Simulation summary

## IrNi4Y2Ge3 (No. 115)
r2SCAN meta-GGA results
per-atom electron population of the occupied Ge(4s) states: 1.4
centroid of the occupied Ge 4s PDOS (EF = 0): -9.46 eV
per-atom electron population of the occupied Ge(4p) states: 3.1
centroid of the occupied Ge 4p PDOS (EF = 0): -3.70 eV

## ScK2F5 (No. 12)
r2SCAN meta-GGA results
per-atom electron population of the occupied K(3p) states: 6.0
centroid of the occupied K 3p PDOS (E_VBM = 0): -9.21 eV
per-atom electron population of the occupied Sc(3d) states: 1.1
centroid of the occupied Sc 3d PDOS (E_VBM = 0): -1.67 eV
per-atom electron population of the occupied F(2p) states: 5.7
centroid of the occupied F 2p PDOS (E_VBM = 0): -0.91 eV

## BiSbAs (Cm)
r2SCAN+rVV10 results
per-atom electron population of the occupied Bi(6s) states: 1.9
centroid of the occupied Bi 6s PDOS (EF = 0): -11.14 eV
per-atom electron population of the occupied Bi(6p) states: 2.7
centroid of the occupied Bi 6p PDOS (EF = 0): -3.56 eV
per-atom electron population of the occupied Sb(5s) states: 1.8
centroid of the occupied Sb 5s PDOS (EF = 0): -9.37 eV

## Zn3SmP3 (No. 194)
r2SCAN meta-GGA results
per-atom electron population of the occupied Sm(5d) states: 2.1
per-atom electron population of the occupied Zn(3d) states: 10
centroid of the occupied Zn 3d PDOS (E_VBM = 0): -7.48 eV
per-atom electron population of the occupied P(3p) states: 4.5
centroid of the occupied P 3p PDOS (E_VBM = 0): -3.10 eV